Calculated properties

Q: What does PBE+U give for monoclinic As4EuNa5Nb [Cc, monoclinic]?
A: The formation energy is -0.6 eV per atom.